rev-vdW-DF2//r²SCAN+rVV10 run on OH-terminated SiO₂(101) (α-cristobalite, single silanols, 4.9 OH nm⁻²), etch step (*O)SiF3 + HCl(g) + NH3(g) → *OH + NH3(g) + SiClF3(g) (HCl breaking the last Si-O back bond, with NH3 as the proton's relay; once the site has reacted with 2 HF), supercell cross-section 1.63 nm² (remark: r2SCAN+rVV10 missed its lab check on barriers; a higher saddle may lie on the way; the saddle covers only a later part of the step; the saddle covers only part of the step) finished: Ea,rev (from an intermediate) = 0.47 eV
HSE06 run on polar orthorhombic hafnia (space group Pca2₁), C_{O}, 3-coordinate O site, mean O–Hf bond length 2.10 Å, spin-only moments 0 μB (charge 0) and 1 μB (charge -1), charge -1 in a higher-lying local minimum (remark: a lower electronic state was found; one vibration describes it poorly; from an extrapolated curve; such barriers missed their lab check, and real ones can be far lower) finished: classical barrier for electron capture at charge state 0 (configuration-coordinate diagram) = 0.03 eV
RPBE ΔSCF on r²SCAN+rVV10 geometries run on 0.25 ML O(fcc)/Ir(111)-(2×2), Cl atom (bonded to Ge; 2.1 Å above the adsorbate-free surface's top heavy atom; one of 2 alike) of intact adsorbed GeCl4, at a coverage of 0.98/nm² (remark: not checked against measurements; at best metastable, as a reacted form is lower) finished: Cl 2p3/2 binding energy shift relative to Cl bonded to Ge in gas-phase GeCl₄ (work function of the adsorbate-free surface added) = -2.66 eV